Compound, Space group, System, Method, Remark, Result
GeSi2Sn, "P3m1, #156", -, DFT (r2SCAN), -, E_form 0.1 eV/atom
AlGaTe5, "I-4, #82", -, DFT (PBEsol), -, average volume per atom 30 Å³ per atom
AlNb2Ru3, "P4/mmm, #123", -, DFT (PBEsol), -, average volume per atom 15 Å³ per atom
InGa2Al2N5, Cm, -, AM05, doubtful: it includes the strain energy of another functional's geometry, "energy of mixing ΔE_mix (reference states: Ga3Al2N5 and In3Al2N5, both in space group Imm2) 15.70 meV per atom"
GeS5Sc2Sn, "R3m, #160", -, DFT (LDA), doubtful: it includes the strain energy of another functional's geometry, E_form -1.2 eV/atom
VAuGa, P-62m, on the lattice of VIrGa, hybrid DFT (HSE06), -, net spin moment 0.9 μB per atom
CdCl3Fr, "Pm-3m, #221", -, PBEsol+SOC, doubtful, hole effective mass m_h* harmonically averaged over directions 0.619 m0
AsHf4N2Te, "P-6m2, #187", -, SevenNet-l3i5 (machine-learned potential), -, elastic constant C44 50.50 GPa; ν (Hill average) 0.348; aggregate compressional wave velocity V_P 4.327 km/s; transverse sound velocity v_t of the polycrystalline aggregate 2.090 km/s; θ_D from elastic constants 276.5 K